First-principles data

Co3PtPd2(100) (C2/m, No. 12), 10.9 Å film / r2SCAN / work function 4.58 eV
SnSi2As4 (P-42m, No. 111), Al substitutional on Sn, 1 in 4 / SCAN (remark: doubtful: it includes the strain energy of another functional's geometry) / substitution energy -0.49 eV
HfPd4Al3(11-20) (R-3m, No. 166), 11.0 Å film / HSE06 / computed band gap 0.00 eV
TaWMo2N4 (C2, No. 5), neutral W-on-Mo antisite (site 1 of 2), 24-atom cell / r2SCAN / density of states within about 0.4 eV of the Fermi level 0.497 states/eV per atom
RbAg3Se2 (P-3m1, No. 164) / HSE06 / lattice constant a 5.983 Å / lattice constant c 6.505 Å
sulphotsumoite (Bi3Te2S), Si substitutional on Bi (next to 3 Bi), 1 in 18 / rVV10 (remark: doubtful) / substitution energy 1.18 eV
Ni9PbGe2 (P-3m1, No. 164) / HSE06 / computed band gap 0.00 eV
La2ScPd4Sb3 (C222) / rMS-RPBEl / density of states within about 0.4 eV of the Fermi level 0.503 states/eV per atom